Calculated properties

At the vdW-DF2 level, SiH3Cl on unpassivated, bare Rh(111) (coverage 1.01 per nm², reacted: split into SiCl (on Rh) and 3 × H (on Rh), 3 Si-H bonds opened) shows a shortest Si(adsorbate)-Rh(surface) bond length of 2.32 Å.